| formula | symmetry | system | theory | result | experimental value |
|---|---|---|---|---|---|
| ScRu2RhGa4 | R-3m | - | hybrid DFT (HSE06) | mean density of states in a window of roughly ±0.4 eV centred on EF 0.246 states/eV per atom | - |
| Mg6AuZn | I4/mmm | (100) surface, 9.1 Å film | DFT (r2SCAN) | theoretical band gap 0.00 eV | - |
| La6Ga2NO | Fm-3m | neutral point defect V_La, periodic cell with 30 atoms | DFT (r2SCAN) | mean radial shift ⟨Δr⟩ of the defect's first neighbours (negative if inward) 0.232 angstrom; maximum atomic displacement in the host lattice 0.849 angstrom | - |
| wurtzite cadmium selenide | - | - | DD-PBE0 | theoretical largest energy gap near the Fermi level 1.309 eV; theoretical occupied-unoccupied gap 1.309 eV | band gap 1.75 eV (n-type) |